Simulation summary

## TaPb2 (space group P6222)
PBEsol results
DOS within ~0.2 eV of EF: 0.496 states/eV per atom

## Heusler AlCo2Nb (space group Fm-3m, cubic), 8 GPa
PET-OMat-S (machine-learned potential) results
cell volume per atom: 13 A^3/atom

## Zn4ScAlO7 (space group P63/mmc)
HSE03 results
computed Eg (direct): 3.404 eV

## CoCuP (space group F-43m)
r²SCAN+rVV10 results
DOS within ~0.2 eV of EF: 0.776 states/eV per atom
mean Fermi velocity ⟨vF⟩: 4.661 10⁵ m/s